Simulation summary

r²SCAN predicts that Ba2In4Sn3Ge (P-4m2, tetragonal) has an imaginary part of the dielectric constant due to interband transitions at 3 eV of 16 and an imaginary part of the dielectric constant due to interband transitions at 5 eV of 4.9. r²SCAN predicts that Mg2Ag8Al (Immm, orthorhombic) has an imaginary part of the dielectric constant due to interband transitions at 3 eV of 5.9 and an imaginary part of the dielectric constant due to interband transitions at 5 eV of 3.6.